{"compound": "a-SiO2 slab with 4.1 surface OH per nm²", "system": "reaction O-H* + MoF6 → O-MoF5* + HF at a full inhibitor layer of (dimethylamino)trimethylsilane (bound by SiMe3(NMe2) + H* → SiC3H9* + C2H7N; 2.8 per nm²), 1.45 nm² supercell", "method": "r2SCAN+rVV10", "remark": "one patch of a glass that a learned potential made; the slab has a lower form", "Bader charge of the reacting O atom at the transition state [e]": -1.35, "Bader charge of the reacting H atom at the transition state [e]": 0.71, "Bader charge of the reacting Mo atom at the transition state [e]": 3.16, "Bader charge of the reacting F atom at the transition state [e]": -0.71}
{"compound": "a-Al2O3 slab with 7.2 surface OH per nm²", "system": "reaction C4H7O2* + H* → C3H8 + CO2* at a full inhibitor layer of butanoic acid (bound by nPrCOOH + OH* → C4H7O2* + H2O; 4.5 per nm²), 1.11 nm² supercell", "method": "r2SCAN+rVV10", "remark": "one patch of a glass that a learned potential made; the slab has a lower form", "Bader charge of the reacting O atom at the transition state [e]": -1.58, "Bader charge of the reacting H atom at the transition state [e]": 0.41}